Computed values

Calculations on RbVBr6 (space group F-43m) (+4.5% uniaxial strain along [001]) with BLYP yield a calculated minimum direct band gap of 0.292 eV. With PET-OMAD-S (machine-learned potential), we obtain for MgAg2SnS4 (space group I222) a ΔHf of -0.5 eV/atom. With BEEF-vdW, we obtain for orthorhombic CoFe₃ (space group No. 71) (+1.5% biaxial strain in the (010) plane) a calculated E_gap of 0.0 eV. With DFT (PBEsol), we obtain for Sr2NiAg (space group P63/mmc) a bulk modulus of 25 GPa. With r2SCAN meta-GGA, we obtain for tetragonal CuThPO (space group No. 129) (+2% biaxial strain in the (110) plane, other dimensions held) a mean NN distance of 2.419 Å, a shortest bond length from P to its first coordination sphere of 2.429 Å and a distance from phosphorus to the furthest atom in its first coordination sphere of 2.429 Å. With BEEF-vdW, we obtain for cubic CoTi (space group No. 221) (+1% biaxial strain in the (110) plane) a magnetic moment of 0.4 μB/atom. Calculations on rhombohedral ordered Mg₀.₂Zn₀.₈S₀.₂Se₀.₈ (space group No. 160) (+1.5% biaxial strain in the (10-10) plane, other dimensions held) with r2SCAN meta-GGA yield a CBM effective mass of 0.15 m_e. Calculations on cubic Fe₄ReY (space group No. 216) with DFT (PBEsol) yield a ΔHf of 0.1 eV/atom.